First-principles data

Within DFT-LDA, trigonal Hf3 Se8 Sn1 (P$\bar{3}$m1) is found to have a DOS within ~0.4 eV of E$_F$ of 0.198 states/eV per atom.

When bulk AlAs (cubic, F-43m) is measured, the smallest direct gap is 2.95 eV. Within HSE06@PBE, the (110) surface plane of aluminium arsenide (t$_{film}$ = 14.2 Å) is found to have a calculated min. direct gap of 2.117 eV.

Within GGA-PBE, tin at the gallium position ($\mathrm{Sn_{Ga}}$) (4-fold site) in orthorhombic Ga3 Rb1 (F222) (1 of 18 replaced) is found to have a ΔE$_{sub}$ of 0.3 eV.

The (11$\bar{2}$0) surface plane of trigonal Al2 Ga1 Sb3 (P3m1) (t$_{film}$ = 8.8 Å) was studied in r²SCAN, where its EA equals 4.0 eV.

Within GGA-PBEsol, tungsten at the niobium position ($\mathrm{W_{Nb}}$) in tetragonal K2 Nb1 O6 Sb1 (P4/mmm) (1 of 4 replaced) (remark: doubtful) is found to have a ΔE$_{sub}$ of 1.6 eV.

The (11$\bar{2}$0) surface plane of trigonal Al1 Ga1 In1 N3 (P3m1) (t$_{film}$ = 9.8 Å) was studied in HSE06@PBE, where its calculated min. direct gap equals 2.069 eV.

Within MS2, the (10$\bar{1}$0) surface plane of NiAs-type vanadium monophosphide (t$_{film}$ = 10.9 Å) (remark: doubtful: it includes the strain energy of another functional's geometry) is found to have a surface formation energy of 1.9 J/m².

A neutral platinum-site vacancy ($\mathrm{V_{Pt}}$) in trigonal Hf1 Pt2 Se6 (P$\bar{3}$m1) (36-atom supercell, referenced to the pure elements) was studied in PBE+D3(BJ), where its ΔE$_f$ equals 3.2 eV.

Within PBE+D3(BJ), tin at the gallium position ($\mathrm{Sn_{Ga}}$) in rhombohedral gallium monosulfide (R$\bar{3}$m) (1 of 14 replaced) is found to have a lattice parameter a of 3.656 Å, a c of 23.19 Å, a ⟨d⟩ from the doped site to its 4 NNs of 2.631 Å and a volume change per atom of 2.469 %.

Within PET-OMat-S (machine-learned potential), a neutral hafnium-site vacancy ($\mathrm{V_{Hf}}$) in hexagonal C2 Hf1 Si1 (P6$_3$mc) (32-atom supercell, referenced to the pure elements) is found to have a ΔE$_f$ of 7.4 eV.

Within DFT-LDA, gallium at the lead position ($\mathrm{Ga_{Pb}}$) (site 1 of 2) in trigonal Cd1 I6 Pb2 (P3m1) (1 of 8 replaced) (remark: doubtful) is found to have a total magnetic moment per cell of 0.494 μB and a maximum atom-resolved spin moment of 0.131 μB.

Within GGA-PBEsol, TiSnO4 (I-4m2) is found to have an E$_{form}$ of -2.4 eV/atom.

In substituting for Sn (next to 1 S and 5 Se) in a sheet of Sn2PtSSe5 (16.7% In) was studied in GGA-PBE (remark: doubtful), where its electron work function equals 5.7 eV.

Rb2TeBr5Cl (I4mm) was studied in DFT-LDA (remark: doubtful: the cell and its end members may not have kept one structure), where its alloy formation enthalpy from the Fm$\bar{3}$m parent compounds Rb$_2$TeCl$_6$ and Rb$_2$TeBr$_6$ equals 3.176 meV atom⁻¹.

Within GGA-PBEsol, the (010) surface plane of orthorhombic Ni1 Pd1 Si2 (Pmc2$_1$) (t$_{film}$ = 5.8 Å) is found to have a DOS within ~0.2 eV of E$_F$ of 0.570 states/eV per atom.

Within GGA-PBEsol, the (110) surface of rock-salt ZnO (Fm-3m) (10.6 Å film) is found to have an avg. NN distance r$_{NN}$ of 2.072 Å, a slab thickness d between the centres of the outermost atoms of 8.952 Å and a shortest interatomic distance of 2.030 Å.

Within GGA-PBEsol, a nanosheet of tin(IV) selenide (+1.5% in-plane biaxial strain) is found to have an E$_{vac}$ − E$_{VBM}$ of 6.1 eV.

A neutral Pt-on-S antisite (next to 3 Sn) in SnPtS2Se2 (P3m1) (24-atom cell) was studied in r2SCAN+rVV10, where its calculated largest spacing between adjacent energy levels near the Fermi level equals 0.918 eV and its calculated E$_{gap}$ (HOMO-LUMO) equals 0.918 eV.

Within r²SCAN, the (100) surface plane of tetragonal As1 Ba1 Cd1 F1 (P4/nmm) (t$_{film}$ = 6.6 Å) is found to have a calculated band gap of 0.9 eV.

Within GGA-PBEsol, orthorhombic La1 P2 Pd2 (Fmmm) is found to have a DOS within ~0.4 eV of E$_F$ of 0.323 states/eV per atom.

Within GGA-PBEsol, indium at the germanium position ($\mathrm{In_{Ge}}$) (site 2 of 2) in tetragonal Ge5 Hf1 N8 (I$\bar{4}$) (1 of 10 replaced) is found to have a lattice parameter a of 7.006 Å, a c of 6.992 Å, a ⟨d⟩ from the doped site to its 4 NNs of 2.132 Å and a volume change per atom of 2.671 %.

The (10-10) surface of Hf2S (P63/mmc) (11.6 Å film) was studied in GGA-PBE (remark: doubtful: it includes the strain energy of another functional's geometry), where its surface formation energy equals 2.2 J/m².

Measurements on Mo (Im-3m) find a mean surface energy of 2.6 J/m². The (111) surface plane of molybdenum (t$_{film}$ = 12.8 Å) was studied in GGA-PBEsol (remark: doubtful: it includes the strain energy of another functional's geometry), where its surface formation energy equals 3.4 J/m².

Within PBE+D3, a neutral arsenic-site vacancy ($\mathrm{V_{As}}$) in hexagonal As1 K1 Zn1 (P6$_3$/mmc) (24-atom supercell) (remark: doubtful) is found to have a total magnetic moment per cell of 0.454 μB and a maximum atom-resolved spin moment of 0.035 μB.